## a-SiO2-Na2O-CaO-MgO-Al2O3 (molar ratio 55:25:11:8:1)
r2SCAN+rVV10 results
remark: a learned potential made the glass; the cells have voids
Cahill-Watson-Pohl minimum thermal conductivity at T = 300 K: 1.0 W m⁻¹ K⁻¹
Cahill-Pohl lower limit to the thermal conductivity at high T: 1.1 W m⁻¹ K⁻¹
P-wave velocity V_P: 5.50 km/s
transverse sound speed c_T: 3.12 km/s

## amorphous Hf50La39Si11 oxynitride with 26% N
r2SCAN+rVV10 results
remark: a learned potential made the glass; this method failed its lab check; its conductivities tend to be low
k_AF (T = 100 K): 0.379 W m⁻¹ K⁻¹
k_AF (T = 150 K): 0.502 W m⁻¹ K⁻¹
k_AF (T = 200 K): 0.592 W m⁻¹ K⁻¹
k_AF (T = 250 K): 0.654 W m⁻¹ K⁻¹
k_AF (T = 400 K): 0.753 W m⁻¹ K⁻¹
k_AF (T = 500 K): 0.782 W m⁻¹ K⁻¹

## a-SiBNH (atomic ratio Si:B:N:H = 15:17:38:30, 1.950 g/cc)
r2SCAN+rVV10 results
remark: a learned potential made the glass; this method failed its lab check; its conductivities tend to be low
k_AF (T = 100 K): 0.313 W m⁻¹ K⁻¹
k_AF (T = 150 K): 0.466 W m⁻¹ K⁻¹
k_AF (T = 200 K): 0.586 W m⁻¹ K⁻¹
k_AF (T = 250 K): 0.681 W m⁻¹ K⁻¹
k_AF (T = 400 K): 0.865 W m⁻¹ K⁻¹
k_AF (T = 500 K): 0.936 W m⁻¹ K⁻¹

## a-Al0.65Nb0.35O1.85
r2SCAN with HSE06's shift results
remark: a learned potential made the glass
calculated Tauc gap: 4.237 eV
n(633 nm): 1.937

## a-Te0.67Ge0.21Sb0.12
r2SCAN with HSE06's shift results
remark: a learned potential made the glass; this method failed a lab check: Tauc gap, between like materials
calculated Tauc gap: 0.609 eV

## amorphous Si77Zn23 oxide
r2SCAN+rVV10 results
remark: a learned potential made the glass; the cells have voids
Cahill-Watson-Pohl minimum thermal conductivity at T = 300 K: 0.93 W m⁻¹ K⁻¹
Cahill-Pohl lower limit to the thermal conductivity at high T: 1.0 W m⁻¹ K⁻¹
P-wave velocity V_P: 5.14 km/s
transverse sound speed c_T: 3.06 km/s

## a-Se0.4Ge0.32As0.28
r2SCAN+rVV10 results
remark: a learned potential made the glass
harmonic vibrational heat capacity per unit mass at 500 K: 0.322 kJ/(kg K)
harmonic vibrational heat capacity per unit mass at 600 K: 0.324 kJ/(kg K)

## a-O-Zr-Al (18.2 at.% Zr and 18.2 at.% Al, balance O), zirconium on the aluminum site
HSE results
remark: this method failed its lab check; a learned potential made the glass
std. dev. of the +1/0 charge transition level (above VBM, over sites): 0.15 eV
std. dev. of the 0/-1 charge transition level (above VBM, over sites): 0.21 eV
std. dev. of the +1/-1 charge transition level (above VBM, over sites): 0.09 eV

## amorphous Ga40Sn33In27 oxide
r2SCAN+rVV10 results
remark: a learned potential made the glass
harmonic vibrational heat capacity per unit mass at 100 K: 0.172 kJ/(kg K)
harmonic vibrational heat capacity per unit mass at 150 K: 0.255 kJ/(kg K)
harmonic vibrational heat capacity per unit mass at 200 K: 0.320 kJ/(kg K)
harmonic vibrational heat capacity per unit mass at 250 K: 0.368 kJ/(kg K)
harmonic vibrational heat capacity per unit mass at 300 K: 0.404 kJ/(kg K)
harmonic vibrational heat capacity per unit mass at 400 K: 0.450 kJ/(kg K)

## amorphous Y93Hf7 oxide
r2SCAN+rVV10 results
remark: a learned potential made the glass
harmonic vibrational heat capacity per unit mass at 100 K: 0.181 kJ/(kg K)
harmonic vibrational heat capacity per unit mass at 150 K: 0.277 kJ/(kg K)
harmonic vibrational heat capacity per unit mass at 200 K: 0.346 kJ/(kg K)
harmonic vibrational heat capacity per unit mass at 250 K: 0.394 kJ/(kg K)
harmonic vibrational heat capacity per unit mass at 300 K: 0.426 kJ/(kg K)
harmonic vibrational heat capacity per unit mass at 400 K: 0.465 kJ/(kg K)

## a-Te0.4Si0.36As0.24
r2SCAN+rVV10 results
remark: a learned potential made the glass; its conductivities tend to be high
Cahill-Watson-Pohl minimum thermal conductivity at T = 300 K: 0.33 W m⁻¹ K⁻¹
Cahill-Pohl lower limit to the thermal conductivity at high T: 0.34 W m⁻¹ K⁻¹
P-wave velocity V_P: 2.80 km/s
transverse sound speed c_T: 1.56 km/s

## a-ZrTiOx (Zr:Ti = 77:23)
r2SCAN+rVV10 results
remark: a learned potential made the glass
Cahill-Watson-Pohl minimum thermal conductivity at T = 300 K: 1.1 W m⁻¹ K⁻¹
Cahill-Pohl lower limit to the thermal conductivity at high T: 1.4 W m⁻¹ K⁻¹
P-wave velocity V_P: 6.31 km/s
transverse sound speed c_T: 3.21 km/s

## a-O-La (40 at.% La, balance O), carbon substituting for oxygen, averaged over sites
HSE results
remark: this method missed its lab check; a learned potential made the glass
ε_vert(+2→+1) − E_VBM: 4.13 eV
+2 → +1 charge transition level below the conduction band bottom, atoms fixed in the relaxed structure of charge state +2: 0.64 eV
ε_vert(+1→+2) − E_VBM: 1.98 eV
+1 → +2 charge transition level below the conduction band bottom, atoms fixed in the relaxed structure of charge state +1: 2.79 eV
ε_vert(+1→0) − E_VBM: 4.52 eV
+1 → 0 charge transition level below the conduction band bottom, atoms fixed in the relaxed structure of charge state +1: 0.26 eV

## a-Si0.61Ga0.39O1.8
r2SCAN+rVV10 results
remark: a learned potential made the glass; the cells have voids; this method failed its lab check; its conductivities tend to be low
k_AF (T = 100 K): 0.373 W m⁻¹ K⁻¹
k_AF (T = 150 K): 0.485 W m⁻¹ K⁻¹
k_AF (T = 200 K): 0.559 W m⁻¹ K⁻¹
k_AF (T = 250 K): 0.611 W m⁻¹ K⁻¹
k_AF (T = 400 K): 0.705 W m⁻¹ K⁻¹
k_AF (T = 500 K): 0.740 W m⁻¹ K⁻¹

## amorphous In55Zn39Ga6 oxide
r²SCAN results
remark: a learned potential made the glass
zero-frequency dielectric constant: 13.681

## a-Se0.51Ge0.36P0.07S0.06
r2SCAN+rVV10 results
remark: a learned potential made the glass; this method failed its lab check; its conductivities tend to be low
k_AF (T = 600 K): 0.175 W m⁻¹ K⁻¹